Simulation summary

HgGa₂PbBr₄ (C2/m) was studied in PET-OMat-S (machine-learned potential), where its energy of formation equals -0.72 eV/atom.
Within MACE-MPA-0 (machine-learned potential), Nb₃V (Cmcm) is found to have an energy of formation of 0.03 eV/atom.
IrPtGe4 (P4/mmm) was studied in MACE-MPA-0 (machine-learned potential), where its energy of formation equals -0.29 eV/atom.
HfNb₂C₃ (P3̄m1) was studied in DFT (r2SCAN), where its energy of formation equals -0.86 eV/atom.